DFT results

The etch step (*O)2SiF2 + HF(g) + HF(g) → (*O)SiF3 + *OH + HF(g) (HF breaking the Si-O back bond, with a second HF as the proton's relay) on α-quartz SiO2(0001) with a geminal silanol density of 9.7 × 10^14 OH/cm² (lateral cell area of 1.44 nm²) was studied in ωB97M-V//r2SCAN+rVV10 with a CCSD(T) cluster correction (remark: r2SCAN+rVV10 missed its lab check on barriers; a higher saddle may lie on the way; the saddle covers only a later part of the step), where its activation energy from the adsorbed state equals 1.46 eV and its relative energy of the transition state, with the separated reactants as zero equals 0.46 eV.

The etch step Cl(g) → Cl (on the site's own Si), with the surface's Si-Si and Si-Si (the named bond) parted (the first reaction of Cl• near the Si-Si back bond of (*Si)2SiCl2; once the site has reacted with 1 Cl2) on Si(111) with every top Si atom bearing a single Cl (lateral cell area of 1.15 nm²) was studied in HSE06-D3(BJ)//r2SCAN+rVV10 (remark: this method missed its lab check on barriers; an adsorbed atom starts beneath the surface; another bond may react more easily; includes the strain of a crowded layer; semilocal DFT tends to lower or remove radicals' barriers), where its activation energy from the adsorbed state equals 0.45 eV.